Computed values

1. FeB2 (iron diboride) (space group Pnma, no. 62): r2SCAN with the gap of HSE06, with independent particles film extinction coefficient at 365 nm 2.70, optical constant n of the film at a wavelength of 365 nm 3.57
2. Cu6CaGe2 (space group P4/mmm, no. 123): r2SCAN ΔEf -0.2 eV/atom
3. Hg2CdSe2S (space group Cmc21), (100) surface: r2SCAN+rVV10 ionisation energy 5.9 eV
4. Bi3SnZnLa2 (space group P-4m2, no. 115): PBEsol G-modulus 29 GPa, Young's modulus of elasticity 75 GPa
5. AlTaO4 (aluminum tantalate) (space group Pbcn, no. 60): r2SCAN with the gap of HSE06, with independent particles largest principal static electronic refractive index n(0) 2.10, oscillator energy in the single-oscillator model of refractive index dispersion 8.7 eV
6. Bi2Mg2Yb (space group P-3m1, no. 164): r2SCAN cutoff MFP giving half of the total lattice thermal conductivity at 300 K by the BTE with the r2SCAN meta-GGA 21.2 nm, 4-phonon to total scattering rate ratio τ_4ph⁻¹/τ_tot⁻¹ for heat-carrying modes at 300 K (r2SCAN) 25.1 %
7. TiSiO4 (space group Cmmm): Slack's formula on r2SCAN's elastic constants lattice thermal conductivity at 300 K from the Slack model 59.8 W/(m K)
8. MgMn2Si2 (space group I4/mmm): r2SCAN bulk modulus B0 102 GPa
9. GaFe15Ge4 (space group R-3m, no. 166): r2SCAN ρ 8.33 g/cm3, decomposition energy (negative if stable) 65 meV atom⁻¹, cohesive energy per atom 4.44 eV/atom, electronic density of states at the Fermi level N(EF) 0.77 per eV per atom
10. Mo3Nb4Ti(118) (space group P4/mmm, no. 123): r2SCAN surface formation energy 2.7 J/m²
11. YKGeS4 (space group P21, no. 4): HSE06 cell volume per atom 26 Å³ per atom
12. MgGeN2 (magnesium germanium nitride) (space group I-42d, no. 122): r2SCAN+rVV10 magnetic moment per atom 0.0 μ_B/atom
13. Cr2(PO4)(P2O7) (space group C2/c): r2SCAN+U (remark: the magnetic order is undecided) largest atom-resolved magnetic moment 2.12 Bohr magnetons, saturation magnetisation μ_0M_s 0.31 T, energy gain of the FM state over the most stable alternative spin configuration 4 meV per magnetic atom
14. LiBO2 (lithium metaborate) (space group I-42d, no. 122), element: B, hole: whole: r2SCAN, with a whole hole energy of the first inflection in the boron K-edge XANES in the full core-hole (FCH) approximation 197.3 eV, position of the lowest-energy peak in the boron K-edge X-ray absorption spectrum calculated with a full 1s core hole 197.8 eV, absorption cross-section at the first B K-edge peak with a full core hole 18.735 Mb, energy of the strongest B K-edge peak (full core hole) 197.8 eV
15. GaInO3 II: HSE06 calculated band gap Eg 3.3 eV [measured: GaInO3 (β-Ga2O3 type, C2/m): band gap = 3.3 eV (approximate)]
16. BiMoO4 (space group P-1), (-111) surface: r2SCAN ionisation energy 4.8 eV
17. Zn2Ge2SbAs3 (space group C2, no. 5): AMSET without the carriers' screening of phonons (r2SCAN's bands fitted to HSE06's, with spin-orbit coupling) μe (AMSET, 300 K) 15059 cm2/V·s, AMSET-predicted Seebeck coefficient α at 300 K for 10¹⁹ cm⁻³ electron doping -73 uV/K, μe (AMSET, 300 K, second-best axis) 14652 cm2/V·s, intrinsic electron–polar-phonon scattering rate at 300 K 1.7 per ps, ratio of POP to total scattering rate for electrons in the pristine crystal at T = 300 K 89 %, electrical conductivity at an electron concentration of 10¹⁹ cm⁻³ and 300 K (AMSET) 2748 S/cm
18. RuSb12O20 (space group I23, no. 197): HSE06 calculated smallest direct band-gap energy Eg,dir 2.23 eV
19. MoLu2O6 (space group C2/c, no. 15): HSE06 calculated band gap Eg 3.2 eV
20. Ga2Mn (space group P4/mmm, no. 123): r2SCAN cell volume per atom 16 Å³ per atom
21. Zr4ScN5(310) (space group I4/m, no. 87): r2SCAN surface formation energy 1.6 J/m²
22. BeCd3S4 (space group I-42m, no. 121): PBEsol, with HSE06's band energies weighted electron mobility μ(m*_DOS/me)^(3/2) 32 cm2/V·s, hole weighted mobility μw (mobility × DOS mass^(3/2)) 36 cm2/V·s, ab-plane hole mobility μh for tetragonal, trigonal or hexagonal symmetry 36 cm2/V·s, electron mobility μn parallel to c (tetragonal, trigonal or hexagonal symmetry) 300 cm2/V·s, ambipolar electron-hole mobility 65 cm2/V·s
23. ordered Mg0.2Zn0.8Te (space group P3m1, no. 156): HSEsol calculated band gap Eg 2.2 eV
24. MnLaSbO6 (space group P312, no. 149): r2SCAN bulk modulus B0 152 GPa